Computed values

With DFT-r2SCAN, we obtain for AlCoLiNb (space group F-43m) a median energy of optical transitions of 2.327 eV.
With r2SCAN+D3(BJ), we obtain for AuClS2 (space group C2221) (ε_[100] = -0.5%, uniaxial) a photon energy at which the absorption coefficient reaches 10 μm⁻¹ of 1.501 eV, a reflectance R at λ = 589 nm of 46.03 %, an index of refraction n for 589 nm light of 3.549, an imaginary refractive index (589 nm) of 2.369, an index of refraction n for 193 nm light of 2.024 and an imaginary refractive index (193 nm) of 1.221.
With DFT-r2SCAN, we obtain for kesterite-type CZSiS (lattice fixed to that of Cu2ZnGeS4) a c13 of 58.48 GPa, a c33 of 109.3 GPa, a c44 of 51.65 GPa, a VRH Poisson's ratio of 0.279, a longitudinal acoustic velocity (polycrystalline average) of 5.657 km s⁻¹ and a S-wave velocity of the polycrystalline material of 3.132 km s⁻¹.
Calculations on AlC3Hf4 (space group P63/mmc) with DFT-PBEsol yield a mean atomic volume of 14.4 Å^3/atom.
With DFT-r2SCAN, we obtain for CoPtNi5 (space group R3m) a formation enthalpy of 0.04 eV atom⁻¹.
With DFT-PBEsol, we obtain for Al3Fe2NiU3 (space group P-62m) (remark: doubtful) a net spin moment of 0.34 Bohr magnetons per atom.
With DFT-r2SCAN, we obtain for CaMgO6TaY (space group F-43m) a hole effective mass m_h* harmonically averaged over directions of 1.119 m0.
With WC, we obtain for copper germanium sulphide (space group Imm2) (+1.5% biaxial strain parallel to (100)) an electronic density of states near the Fermi level (within about 0.2 eV) of 0.073 states/eV per atom.
With HSE06+D3(BJ), we obtain for Pt2S3Te (space group C2/m) (remark: doubtful: it includes the strain energy of another functional's geometry) a formation enthalpy of -0.44 eV atom⁻¹.
With DFT-r2SCAN, we obtain for Ruddlesden-Popper dibarium stannate (space group I4/mmm) (ε_[110] = +2%, uniaxial) a median energy of optical transitions of 8.912 eV, an energy relative to the unstrained structure of 2.944 meV per atom and a longitudinal stress in uniaxial tension (+) or compression (−) of 3.066 GPa.
With PET-OMat-S (machine-learned potential), we obtain for Be3Cd2Te5 (space group I-4m2) a Voigt–Reuss–Hill shear modulus of 23.12 GPa, a Hill-averaged Young's modulus of 59.59 GPa, a c11 of 81.30 GPa, a c12 of 19.10 GPa, a c13 of 37.18 GPa and a c33 of 74.69 GPa.
With HSE12s, we obtain for SrAgAl (space group P-62m) an electronic density of states near the Fermi level (within about 0.2 eV) of 0.480 states/eV per atom.